DFT results

formula; case; method; remark; result
amorphous SiO2 with 4.1 OH/nm²; band of the symmetric C-H stretch of CH3 bonded to Si (2 modes per cell) at the reacting site after the step O-H* + SiMe3(NC4H8) → O-SiMe2(NC4H8)* + CH4, in-plane cell area of 1.5 nm²; r²SCAN+rVV10; "not checked against measurements; one small patch, and a learned potential made the glass; the product may have lower forms"; out-of-plane IR intensity per cell 0.9 km/mol
Si(001)-2×1 with the top layer replaced by Ge, clean elsewhere; band of the symmetric Si-H stretch of SiH2 bonded to two Ge (one mode per cell) at the reacting site before the step SiH2* → SiH* + H* (bridging neighbouring atoms of two dimers in one row (Ge and Ge)), in-plane cell area of 2.4 nm²; rev-vdW-DF2; not checked against measurements; out-of-plane IR intensity per cell 27 km/mol
aminated monoclinic HfO2(001), with 3.8 bridging NH2 and 3.8 bridging OH per nm²; "band of the Hf-N stretch of NH bonded to three Hf (mixed with the bend of NH bonded to three Hf; the higher in wavenumber of 2 such; one mode per cell) at the reacting site after the step N-H* + HfCl4 → N-HfCl3* + HCl, 1.1 nm² cell"; PBEsol; "not checked against measurements; the product may have lower forms; rough, from few k-points"; sum of the two in-plane components of the infrared intensity per cell 4.9 km/mol
amorphous InGaZnO4 with 6.9 OH/nm²; band of the umbrella of CH3 bonded to Ga (2 modes per cell) at the reacting site before the step O-GaMe2* + H2O → O-GaMe(OH)* + CH4 (earlier: GaMe3 binds at O-H and loses Me as CH4), in-plane cell area of 1.2 nm²; PBEsol; "not checked against measurements; one small patch, and a learned potential made the glass; noisy force constants"; out-of-plane IR intensity per cell 3.2 km/mol
β-Si3N4(0001) with 6.0 NH2 and 6.0 NH per nm²; "band of the Si-N stretch of NH2 bonded to Hf and Si (mixed with the motion of the slab's own bonds; 5 modes per cell) at the reacting site before the step N-HfCl3* + N2H4 → N-HfCl2(NHNH2)* + HCl (earlier: HfCl4 binds at N-H and loses Cl as HCl), 1.5 nm² cell"; PBEsol; not checked against measurements; out-of-plane IR intensity per cell 70 km/mol
(1-102)-oriented α-Al2O3 with a hydroxylated surface (4.1 terminal and 4.1 bridging OH sites/nm²); "band of the O-H stretch of hydrogen-bonded OH bonded to three Al (the highest in wavenumber of 3 such; one mode per cell) at the reacting site after the step O-H* + SiMe3(NMe2) → O-SiMe3* + HNMe2, in-plane cell area of 1.2 nm²"; PBEsol; "not checked against measurements; the product may have lower forms"; out-of-plane IR intensity per cell 300 km/mol
bare Mo(110); band of the O-C stretch of CH3 bonded to O (one mode per cell) at the reacting site before the step OMe* + H* → MeOH (earlier: MeOH dissociates at a bond to H), 1.1 nm² cell; r²SCAN+rVV10; not checked against measurements; out-of-plane IR intensity per cell 50 km/mol
pristine Ir(111) slab; "band of the bend of IrH bonded to 9 Ir (the higher in wavenumber of 2 such; one mode per cell) at the reacting site after the step Pt(MeCp)Me3 → C9H15Pt* + H* (Pt(MeCp)Me3 dissociates at a C-H bond of the ring's methyl), in-plane cell area of 1.0 nm²"; PBEsol; "not checked against measurements; the product may have lower forms"; out-of-plane IR intensity per cell 0.0 km/mol